{"formula": "diamond cubic Si", "case": "substitutional Bi impurity, in its lowest form at each charge", "xc": "r²SCAN", "ΔV_rel (q = +1, EF = EV) [Å^3]": 15.8, "defect relaxation volume in charge state +1 at EF = E_CBM [Å^3]": 13.0, "∂E^f/∂ε_biax, (001) plane, tensile ε > 0, q = +1, EF = VBM [meV/%]": -121, "strain sensitivity of the charged-state formation energy at the VBM, q = +1, uniaxial tensile stress along [110], signed per unit tensile strain [meV/%]": -57}
{"formula": "LiAl", "sg": "Fd-3m", "case": "Cl interstitial", "xc": "r²SCAN", "remark": "a host atom left its site as it relaxed", "ΔV_rel, 256-site supercell [Å^3]": 36.1, "nearest defect atom–Li distance [Å]": 2.23}
{"formula": "m-ZrO2", "case": "Mn incorporated on the Zr sublattice, in its lowest form at each charge", "xc": "r²SCAN", "remark": "not checked against measurements", "defect relaxation volume for q = 0 [Å^3]": -5.4}
{"formula": "B3 AlAs", "case": "Si–H complex (Si_Al–H_i), in its lowest form at each charge", "xc": "DD-r²SCAN", "remark": "the pair may not be bound; not checked against measurements", "ΔV_rel (q = +2, EF = EV) [Å^3]": 7.0, "defect relaxation volume in charge state +2 at EF = E_CBM [Å^3]": 1.1, "minimum dE_f/dε over defect orientations for biaxial tensile strain in the (001) plane, q = +2, EF at the VBM [meV/%]": -52, "maximum dE_f/dε over defect orientations for biaxial tensile strain in the (001) plane, q = +2, EF at the VBM [meV/%]": -27, "strain sensitivity of the defect formation energy under [110] uniaxial tensile stress, signed minimum over orientations (q = +2, Fermi level at VBM) [meV/%]": -43, "strain coefficient of the formation energy (tension positive) for uniaxial loading along [110] with free lateral relaxation, most positive over orientations, charge +2, Fermi level at EV [meV/%]": -6}
{"formula": "zinc-blende Si0.5Ge0.5", "case": "H interstitial, an ordered alloy, in the lowest form on its migration path", "xc": "r²SCAN", "remark": "not checked against measurements", "ΔV_rel (q = +1, EF = EV) [Å^3]": 10.9, "defect relaxation volume in charge state +1 at EF = E_CBM [Å^3]": 8.1}
{"formula": "MoSi2", "sg": "I4/mmm", "case": "Mg incorporated on the Mo sublattice", "xc": "r²SCAN", "ΔV_rel, 225-site supercell [Å^3]": 6.0, "nearest defect atom–Si distance [Å]": 2.67, "net atomic charge of the Mg defect atom from Bader analysis [e]": 1.63}
{"formula": "3C-SiC", "sg": "F-43m", "case": "W interstitial, in the lowest form on its migration path", "xc": "HSE", "remark": "not checked against measurements", "ΔV_rel (q = +1, EF = EV) [Å^3]": 21.6, "defect relaxation volume in charge state +1 at EF = E_CBM [Å^3]": 21.2}
{"formula": "ferroelectric orthorhombic HfO2", "case": "C–Si complex (C_O–Si_Hf), in its lowest form at each charge", "xc": "DD-r²SCAN", "remark": "not checked against measurements", "ΔV_rel (q = +1, EF = EV) [Å^3]": -1.1, "defect relaxation volume in charge state +1 at EF = E_CBM [Å^3]": 0.7}
{"formula": "alpha-GaN", "case": "Mg–O complex (Mg_Ga–O_N), in its lowest form at each charge", "xc": "DD-r²SCAN", "remark": "not checked against measurements", "defect relaxation volume for q = 0 [Å^3]": 2.3, "strain derivative of the formation energy in charge state 0 under tensile biaxial strain in the (001) plane [meV/%]": -61, "lowest slope of formation energy vs. tensile strain among defect orientations, uniaxial stress along [100], charge 0 [meV/%]": -21, "maximum ∂E_form/∂ε over orientations, uniaxial tension along [100] with lateral relaxation, charge state 0 [meV/%]": -19}
{"formula": "alpha-quartz SiO2", "sg": "P3221", "case": "B on Si's site next to a vacancy of O, in its lowest form at each charge", "xc": "HSE", "remark": "the pair may not be bound; not checked against measurements", "ΔV_rel (q = -1, EF = EV) [Å^3]": -26.4, "defect relaxation volume in charge state -1 at EF = E_CBM [Å^3]": -43.2, "∂E^f/∂ε_biax, (001) plane, tensile ε > 0, q = -1, EF = VBM [meV/%]": 82, "strain sensitivity of the defect formation energy under [100] uniaxial tensile stress, signed minimum over orientations (q = -1, Fermi level at VBM) [meV/%]": 11, "strain coefficient of the formation energy (tension positive) for uniaxial loading along [100] with free lateral relaxation, most positive over orientations, charge -1, Fermi level at EV [meV/%]": 79}
{"formula": "rutile GeO2", "sg": "P42/mnm", "case": "Zn incorporated on the Ge sublattice, in its lowest form at each charge", "xc": "DD-r²SCAN", "remark": "not checked against measurements", "ΔV_rel (q = -1, EF = EV) [Å^3]": 5.3, "defect relaxation volume in charge state -1 at EF = E_CBM [Å^3]": -3.1}
{"formula": "B4 ZnO", "case": "As incorporated on the O sublattice, in its lowest form at each charge", "xc": "DD-r²SCAN", "remark": "not checked against measurements", "ΔV_rel (q = -1, EF = EV) [Å^3]": 15.7, "defect relaxation volume in charge state -1 at EF = E_CBM [Å^3]": 13.2, "∂E^f/∂ε_biax, (001) plane, tensile ε > 0, q = -1, EF = VBM [meV/%]": -142, "strain sensitivity of the charged-state formation energy at the VBM, q = -1, uniaxial tensile stress along [100], signed per unit tensile strain [meV/%]": -39}